formula & system & method & remark & effective coordination number of Sn & maximum Sn displacement from the ideal position [Å] & average length of the bonds to zirconium [Å] & shortest Zr bond length [Å] & effective coordination number of Zr & maximum Zr displacement from the ideal position [Å] \\
\hline
perovskite BaZrO3 with 6 Sn for Zr in 8 formula units & one quasi-random cell, stress-free, space group P4/mmm & r2SCAN+rVV10 & not checked against measurements & 6 & 0.00 & 2.085 & 2.076 & 6 & 0.00 \\